Calculated properties

When an In atom (bonded to 6 O; 3.54 Å from the defect) at an O vacancy holding one H (charge -1; as H on metal; the missing O was bonded to 3 In and 1 Ga; nearest metals In at 2.0 Å, Ga at 2.1 Å, In at 2.2 Å, In at 2.4 Å and Ga at 3.2 Å) in a-In-Ga-O (cation ratio In:Ga = 1:1) is calculated with DFT (r2SCAN) (remark: such values missed their lab check, which had only other elements; a learned potential made the glass; it may ionize in a larger cell; metals trap two of the electrons, and in HSE06 such forms are almost never as stable as charge +1), the quadrupole coupling C_Q of ¹¹⁵In is 174 MHz and the field-gradient asymmetry η is 0.78.

When an In atom (bonded to 4 O at 2.03 to 2.08 Å) in amorphous indium gallium zinc oxide with an atomic ratio of In:Ga:Zn = 2:1:2 (defect-free, quenched sample 4) is calculated with LAK on r2SCAN geometries (remark: such values missed their lab check, which had only other elements; a learned potential made the glass), the quadrupole coupling C_Q of ¹¹⁵In is -169 MHz.

We ran HSE06 on r2SCAN geometries on an In atom (bonded to 4 O; to 5 O without the defect; 3.52 Å from the defect) at an O vacancy (charge +2; the missing O was bonded to 2 In and 1 Ga; nearest metals Ga at 2.4 Å, In at 2.6 Å, Ga at 3.2 Å, In at 3.3 Å and Zn at 3.4 Å) in amorphous indium gallium zinc oxide with an atomic ratio of In:Ga:Zn = 3:1:2 (remark: such values missed their lab check, which had only other elements; a learned potential made the glass) and found that its quadrupole coupling C_Q of ¹¹⁵In is -312 MHz.

We ran LAK on r2SCAN geometries on an In atom (bonded to 4 O and 2 H; to 6 O without the defect; 2.07 Å from the defect) at an O vacancy holding two H (charge 0; as two H on metals; the missing O was bonded to 2 In and 2 Zn; nearest metals Zn at 2.0 Å, In at 2.1 Å, In at 2.2 Å, Zn at 2.5 Å and Zn at 3.4 Å) in amorphous indium gallium zinc oxide with an atomic ratio of In:Ga:Zn = 2:1:1 (remark: such values missed their lab check, which had only other elements; a learned potential made the glass; the sign means little, as η is near 1) and found that its quadrupole coupling C_Q of ¹¹⁵In is 291 MHz.